{"formula": "Sc4O3S3", "sg": "P2/m", "xc": "SevenNet-l3i5 (machine-learned potential)", "heat of formation [eV/atom]": -2.42}
{"formula": "rhombohedral NaLiTaNbO₆", "sg": "R3", "xc": "PBEsol", "heat of formation [eV/atom]": -2.68}